Calculated properties

Tl₃La₂DySe₆ (space group C2/m, No. 12)
functional: r2SCAN+rVV10
atomic volume: 30.6 Å³/atom